Computed values

AlGaN3Sc (#44)
functional: MACE-MPA-0 (machine-learned potential)
bulk modulus B: 214 GPa

Ag2AlInTe4 (#82), +1.6% biaxial strain in the (001) plane, other dimensions held
functional: GGA-PBE
total energy per atom referenced to zero strain: 4.072 meV/atom
average in-plane stress (σxx + σyy)/2 (tensile > 0): 1.271 GPa

hafnium oxide (#87)
functional: GGA-PBEsol
remark: doubtful
E_f: -3.53 eV atom⁻¹
lab value: HfO2 (phase not stated): formation enthalpy -271.1 kcal/mol (298 K)

ordered Sn0.25Si0.25Ge0.5 (#160), +2.4% uniaxial strain along [0001]
functional: GGA-PBEsol
average DOS within approximately ±0.2 eV of the Fermi level: 0.080 states/eV per atom
total energy per atom referenced to zero strain: 5.439 meV/atom
uniaxial tensile stress (negative in compression): 2.767 GPa

HfTiW2Si4 (Pmm2)
functional: SevenNet-0 (machine-learned potential)
lowest optical-branch frequency at the BZ center (negative for an imaginary mode): 28.18 cm^-1

BST50 (#225), +1.5% uniaxial strain along [111]
functional: GGA-PBEsol
mean atomic volume: 12.3 Å³ per atom

ordered Cd0.25Zn0.75O (#8), -2% biaxial strain in the (100) plane
functional: GGA-PBEsol
mean atomic volume: 12.6 Å³ per atom

c-silicon
functional: rSCAN
remark: without LO-TO splitting
ω_max(Γ): 518 cm^-1
lab value: highest zone-centre phonon 520 cm⁻¹ (Raman scattering)